{"formula": "4H-carborundum", "sg": "P6_3mc, #186", "case": "Au_{i} defect, 4H polytype, charge 0, spin 1/2, about C1 symmetry, nucleus: Au with 3 C at 1.98 to 2.41 Å and 4 Si at 2.15 to 2.58 Å, part of the defect, 2.15 Å from the atom with the most spin", "xc": "DFT-HSE06", "remark": "transition-metal guests' couplings missed their lab check; this charge is never the stable one", "smallest-magnitude principal value of the ¹⁹⁷Au hyperfine tensor [MHz]": -0.37, "A(¹⁹⁷Au) principal value (second largest in magnitude) [MHz]": -0.92, "¹⁹⁷Au principal hyperfine coupling constant of largest magnitude [MHz]": 4.37, "core-polarisation part of the ¹⁹⁷Au Fermi-contact coupling [MHz]": 0.14}